Computed values

cadmium lanthanum sulfide (CdLa<sub>5</sub>S<sub>8</sub>) (I-4) by r2SCAN → elastic constant C33 129.9 GPa, elastic constant C44 24.73 GPa, Poisson's ratio (Hill average) 0.334, longitudinal speed of sound in a polycrystal 4.314 km/s, transverse speed of sound in a polycrystal 2.152 km/s, elastic Debye temperature 249.3 K
Ag-Zn compound AgZn<sub>5</sub> (Cmmm), under biaxial strain of +2.4% in the (001) plane by PET-OMat-S (machine-learned potential) → volume 15.5 Å³ per atom
Ru-Co-Ni compound RuCo<sub>6</sub>Ni (P4/mmm) by HSE12s (remark: doubtful: the cell isn't fully relaxed) → density of states within about 0.2 eV of the Fermi level 0.314 states/eV per atom, spin polarisation near the Fermi level -48.03 %, largest spin moment on one atom 2.447 μB
Mg2Zn2SeTe3 (P-4m2) by MACE-MPA-0 (machine-learned potential) → shear modulus (Hill average) 16.67 GPa, Young's modulus (Hill average) 44.18 GPa, elastic constant C11 69.11 GPa, elastic constant C12 20.34 GPa, elastic constant C13 35.67 GPa, elastic constant C33 58.51 GPa
magnesium chromium nickel oxide (Mg<sub>5</sub>CrNi<sub>2</sub>O<sub>8</sub>) (P4/mmm) by LDA → calculated band gap 0.00 eV
InAl<sub>3</sub>As<sub>2</sub>P<sub>2</sub> (Pm) by HSE06@PBE → calculated band gap 2.15 eV
La-Ag-Au-Sn compound La<sub>4</sub>AgAuSn<sub>4</sub> (Cm) by PET-OMAD-S (machine-learned potential) → formation energy -0.81 eV per atom
WRu2Co (Pmm2) by SOGGA → formation energy -0.03 eV per atom
Nb-W compound NbW (Amm2), uniaxial strain ε = -1.6% along [001] by r2SCAN → lattice constant a 3.224 Å, lattice constant b 4.615 Å, lattice constant c 13.52 Å, density 13.71 g/cm³, mean distance to the nearest neighbour 2.737 Å, shortest distance from Nb to its first shell of neighbours 2.733 Å
lutetium niobium oxide (Lu<sub>3</sub>NbO<sub>7</sub>) (Pnma) by r2SCAN → bulk modulus 149 GPa
Cr<sub>2</sub>S<sub>3</sub>Se (P3m1), under biaxial strain of -0.5% in the (0001) plane by PET-OMat-S+D3(BJ) (machine-learned potential) → volume 15.9 Å³ per atom
PbFI, sheet, in-plane uniaxial ε = +2%, ⊥ shortest lattice translation, other dimensions kept constant by SevenNet-0 (machine-learned potential) (remark: without LO-TO splitting) → highest zone-center phonon frequency 238 cm⁻¹
Mg<sub>2</sub>SnGe<sub>2</sub>O<sub>8</sub> (C2/m) by SevenNet-0 (machine-learned potential) → volume 11.3 Å³ per atom
Ga6Al2Se5S3 (P3m1), +3% biaxial strain in the (0001) plane, other dimensions held by HSE06+D3 → mean distance to the nearest neighbour 2.435 Å, shortest distance from Ga to its first shell of neighbours 2.402 Å, longest distance from Ga to its first shell of neighbours 2.506 Å
CaPdAs (P-6m2) by LDA → formation energy -0.99 eV per atom
KTlZn2P2 (P-3m1) by PBEsol → hole mass (harmonic mean over directions) 0.189 m_e, shear modulus (Hill average) 28.12 GPa, Young's modulus (Hill average) 69.75 GPa, elastic constant C11 121.4 GPa, elastic constant C12 41.32 GPa
Co-Pd-Ga compound CoPd<sub>4</sub>Ga<sub>5</sub> (P4/mmm) by PBEsol → formation energy -0.53 eV per atom
N-Nb2O5 (C2/m), -3.6% biaxial strain in the (001) plane by HSE06 → mean electron effective mass 0.85 electron masses [observed: unstrained Nb2O5 (phase not stated): electron mass 3 m_e (density-of-states)]
CdHg2Zn2S5 (R3m) by vdW-DF2 → calculated band gap 0.00 eV
alpha-PbO (P4/nmm), uniaxial strain ε = -2% along [110] by HSE06 → calculated band gap 1.81 eV [observed: unstrained PbO (litharge (α, tetragonal), P4/nmm): band gap 1.9 eV]
hafnium titanium vanadium germanide (HfTiV<sub>2</sub>Ge<sub>2</sub>) (I4mm) by PBEsol → density of states within about 0.4 eV of the Fermi level 0.621 states/eV per atom
PtN2 (Pa-3), -0.8% biaxial strain in the (001) plane by LDA → volume 8.9 Å³ per atom
indium gallium aluminum antimonide (InGaAl5Sb7) (R3m, rhombohedral) by HSE06 → calculated band gap 0.99 eV
Al<sub>2</sub>Te<sub>2</sub>ClBr (Cm) by revM06 → calculated band gap 4.45 eV
silver oxide (Ag<sub>2</sub>O<sub>3</sub>) (Fdd2), [010]–[001] shear strain: +3.38% by HSE06 → calculated band gap 1.89 eV
francium potassium manganese fluoride (FrKMnF<sub>5</sub>) (Pmmm), [001]–[100] shear strain: +1.8% by M05-2X → calculated band gap 9.49 eV
barium gold silicide (BaAu<sub>3</sub>Si) (P4/nmm) by PBEsol (remark: without LO-TO splitting) → highest zone-center phonon frequency 316 cm⁻¹
Sc<sub>4</sub>TeSe<sub>5</sub> (C2), uniaxial strain ε = +3.6% along [100] by MN12-L → calculated band gap 1.46 eV
Na2HfF6 (Immm) by r2SCAN → calculated smallest direct gap 7.209 eV
Ga<sub>2</sub>Al<sub>2</sub>NAs<sub>3</sub> (Cm) by HSE12s → calculated smallest direct gap 0.263 eV
rubidium sodium rhodium fluoride (RbNaRhF<sub>6</sub>) (P312) by SevenNet-0 (machine-learned potential) → bulk modulus 20 GPa
Pb-Pd-Bi compound PbPd<sub>6</sub>Bi (Cmmm), chemically ordered, P4/mmm by vdW-DF2 → density of states within about 0.4 eV of the Fermi level 0.453 states/eV per atom